DFT results

Cu2O (Pn-3m), Mo on Cu's site
functional: DFT-HSE06
distance from the Mo atom to its nearest neighbour, O (charge -1): 1.73 Å
displacement of the Mo atom from the lattice site (charge -1): 0.49 Å